Simulation summary

r²SCAN with a full core hole predicts that an O atom (neighbours Ga at 1.81 Å (which has 4 O), Zn at 1.97 Å (4 O), In at 2.08 Å (6 O)) in amorphous InGaZnO4 (defect-free, quenched sample 6, 1 eV broadening, energy scale calibrated to ZnO's measured peak) (remark: not checked against measurements; a learned potential made the glass) has an O K-edge absorption cross section at the 1st of 4 peaks of 0.90 Mb, an O K-edge absorption cross section at the 2nd of 4 peaks of 0.97 Mb, a peak absorption cross section σ_peak at the oxygen K edge (3rd peak out of 4) of 0.79 Mb and a σ_abs at the 4th of 4 O K-edge maxima of 0.42 Mb.